compound  theory  excess volume [Å]  specific resistance [fΩ m²]
a Σ3(111) grain boundary in Cu with its roomy atom taken out and S for its tight atom, in a 4-fold cell  r2SCAN  0.954  0.755
Ru(10-11) GB with O_i at site 1  r2SCAN  0.598  0.827
Σ = 5 (210) boundary in copper containing carbon in interstitial void 1  r2SCAN  0.507  0.635